Calculated properties

1. FrZnBi in P-6m2, (11-20) surface, 7.0 Å film: optPBE-vdW electron affinity 3.1 eV
2. Cs4Cl3Br in I4/mmm, (100) surface, 10.5 Å film: r2SCAN electron affinity 0.8 eV